Q: What does DFT (r2SCAN) give for VCuSb [P4/nmm]?
A: The modulus of rigidity is 48.7 GPa, the Young's modulus is 124 GPa, the Poisson coefficient is 0.28, the crystallographic density D_x is 7.84 g/cc, the B is 91.9 GPa and the universal anisotropy index A^U is 0.55.